compound & space group & case & functional & remark & result \\
\hline
orthorhombic CdZn$_5$O$_6$ & Pmm2 & - & GGA-PBEsol & - & lowest optical phonon at the zone centre (negative if imaginary) 51.19 cm⁻¹; mean lattice thermal conductivity at 300 K 15.56 W/(m K); mean lattice thermal conductivity at 300 K with a single isotope of each element 16.55 W/(m K) \\
Hf2Sn2PtS10 & P-3m1 & - & rVV10 & - & mean electron effective mass 0.56 electron masses \\
tetragonal K$_2$Ca$_2$SbBi & P4mm & - & SevenNet-0 (machine-learned potential) & - & formation energy -0.7 eV per atom \\
rhombohedral LuZnPO & R$\bar{3}$m & - & LDA & - & volume 15 Å³ per atom \\
Ag2ZnSiO4 & Pc & +1% uniaxial strain along [001] & GGA-PBEsol & without LO-TO splitting & highest zone-center phonon frequency 899 cm⁻¹ \\
tetragonal InAl$_2$P$_2$As & I$\bar{4}$m2 & - & PET-OMAD-S (machine-learned potential) & - & elastic constant C44 44.96 GPa; Poisson's ratio (Hill average) 0.292; Vickers hardness (empirical estimate) 5.198 GPa; longitudinal speed of sound in a polycrystal 5.623 km/s; transverse speed of sound in a polycrystal 3.046 km/s; elastic Debye temperature 356.9 K \\
monoclinic La$_4$Sc$_2$O$_9$ & Cm & - & r²SCAN & doubtful: the cell and its end members may not have kept one structure & energy of mixing from Sc2O3 and La2O3 in the C2/m structure 66.63 meV/atom \\
hexagonal Ti$_3$Ru$_5$ & P$\bar{6}$m2 & - & r²SCAN-L & - & density of states within about 0.2 eV of the Fermi level 1.315 states/eV per atom \\
orthorhombic ordered Ga$_{0.2}$In$_{0.8}$P$_{0.4}$As$_{0.6}$ & Imm2 & - & r²SCAN & - & density 5.174 g/cm³; mean distance to the nearest neighbour 2.549 Å; lattice constant a 4.186 Å; lattice constant b 4.196 Å; lattice constant c 29.81 Å; mean distance from the In site to its 4 nearest neighbours 2.599 Å \\
orthorhombic Ta$_4$C$_3$Si & Pmm2 & at the lattice parameters of Mo$_4$C$_3$Si & r²SCAN & - & calculated band gap 0.0 eV \\
MnBi2 & Pnnm & - & GGA-PBEsol & not the ground state & density 10.55 g/cm³; mean distance to the nearest neighbour 2.730 Å; lattice constant a 6.026 Å; lattice constant b 6.916 Å; lattice constant c 3.572 Å; mean distance from the Bi site to its 3 nearest neighbours 2.734 Å \\
Ba2Ge & Fm-3m & - & PET-OMAD-S (machine-learned potential) & - & lowest optical phonon at the zone centre (negative if imaginary) 87.91 cm⁻¹ \\
trigonal ordered Mg$_{0.25}$Cd$_{0.75}$S & P3m1 & -1.5% [0001] uniaxial strain & LDA & - & volume 23 Å³ per atom \\
NbWSSe3 & P3m1 & -1.6% biaxial strain in the (0001) plane & HSEsol & - & calculated band gap 0.0 eV \\
monoclinic InGa$_2$Al$_3$As$_4$Sb$_2$ & Cm & -3% [100] uniaxial strain & r²SCAN & - & volume 25 Å³ per atom \\
tetragonal Cu$_2$YGaS$_4$ & I$\bar{4}$ & - & WC & - & formation energy -0.9 eV per atom \\